DFT results

- BaCaMgAs2 in Cmc21: r²SCAN + spin-orbit coupling (remark: The undoped crystal's own electrons and holes change the coefficient by 10 μV/K or more up to 10¹⁸ per cm³ at 900 K, and the second set's often at heavier doping and lower temperature too. Those values hang on the gap, and on giving electrons and holes the same relaxation time. r2SCAN usually makes a gap too narrow. HSE06 gives these bands a gap of 1.19 eV) undoped electrical conductivity over relaxation time along the a axis at 600 K 0.00046 ×10¹⁸ per Ω m s, undoped electrical conductivity over relaxation time along the a axis at 900 K 0.020 ×10¹⁸ per Ω m s, b-axis electrical conductivity per relaxation time σ/τ of the undoped material at 600 K 0.00012 ×10¹⁸ per Ω m s, b-axis electrical conductivity per relaxation time σ/τ of the undoped material at 900 K 0.0045 ×10¹⁸ per Ω m s, relaxation-time-normalized electrical conductivity of the undoped crystal parallel to the c axis at 600 K 0.00037 ×10¹⁸ per Ω m s, relaxation-time-normalized electrical conductivity of the undoped crystal parallel to the c axis at 900 K 0.015 ×10¹⁸ per Ω m s